[DFT-HSE06] hexagonal silver aluminate (AgAlO2) (No. 194), (10-10) facet, 5.0 Å film: ionization energy = 5.75 eV
[DFT-r2SCAN] TeO3 (R-3c), (10-10) surface, 5.7 Å film: ionization energy = 8.91 eV
[rVV10] monoclinic Pt2Se5TeZr (No. 8), atomically thin sheet, 3 layers (remark: doubtful): ionization energy = 5.06 eV
[DFT (LDA)] rhombohedral HfS3Se3Sn2 (No. 146), atomically thin sheet, 2 layers (remark: doubtful): ionization energy = 6.13 eV
[DFT-r2SCAN] Ga5P2As2Sb (C2), (100) surface, 8.9 Å film: ionization energy = 4.89 eV
[DFT-HSE06] rhombohedral hexalithium uranate (Li6UO6) (No. 166), (10-11) facet, 10.3 Å film: ionization energy = 5.71 eV
[DFT-PBEsol] Eu2H3Br (P-3m1), (11-20) surface, 4.0 Å film: ionization energy = 2.34 eV
[optB88-vdW] BaGeZn, (11-20) thin film, about 9 Å thick: ionization energy = 2.60 eV
[r²SCAN+rVV10] hexagonal ordered K2Mg0.5Cd0.5Sn (11-20) surface (No. 187), 7.8 Å film: ionization energy = 2.65 eV
[DFT-r2SCAN] orthorhombic F6HgPb2 (100) surface (No. 71), 8.2 Å film: ionization energy = 6.73 eV
[TM] orthorhombic MgSnSr (001) surface (No. 62), 8.7 Å film: ionization energy = 2.49 eV
[DFT-r2SCAN] CdTe (Pnma), (100) surface, 14.1 Å film: ionization energy = 5.83 eV; vs measured: CdTe (F-43m): ionisation energy 5.8 eV
[HISS] tetragonal Ac2MgO4 (100) surface (No. 139), 3.9 Å film: ionization energy = 5.41 eV
[DFT-PBEsol] AlHSiSr, (11-20) thin film, about 8 Å thick, with F for the outermost H: ionization energy = 4.11 eV
[DFT-HSE06] monoclinic RuSeTe (100) surface (No. 14), 12.3 Å film: ionization energy = 5.19 eV
[r²SCAN+D3(BJ)] trigonal mercuric bromide (HgBr2) (No. 164), atomically thin sheet, 4 layers: ionization energy = 7.24 eV